DFT results

| formula | system | functional | remark | initial-state In 1s core-level shift (CLS) from the mean In binding energy in the defect-free film [eV] | initial-state ΔBE(In 1s) vs. the same atom without the defect [eV] |
|---|---|---|---|---|---|
| amorphous mixed oxide of indium, gallium and zinc in the atomic proportions 10:1:1 | In atom (bonded to 6 O; 3.65 Å from the defect) at an O vacancy holding one H (charge +1; as H on metal; the missing O was bonded to 4 In; nearest metals In at 2.0 Å, In at 2.3 Å, In at 2.6 Å, In at 2.7 Å and Ga at 3.4 Å) | r2SCAN | not checked against measurements; a learned potential made the glass; without the cell's charged background, about 0.2 eV higher per unit of positive charge; with the core hole its sign may differ | -0.03 | 0.01 |
| amorphous mixed oxide of indium, gallium and zinc in the atomic proportions 3:2:1 | In atom (bonded to 5 O; 3.75 Å from the defect) at an O vacancy (charge 0; the missing O was bonded to 3 In and 1 Ga; nearest metals In at 1.4 Å, Ga at 2.1 Å, In at 2.3 Å, In at 2.6 Å and Zn at 3.3 Å) | r2SCAN | not checked against measurements; a learned potential made the glass; it may ionize in a larger cell; with the core hole its sign may differ | -0.01 | -0.29 |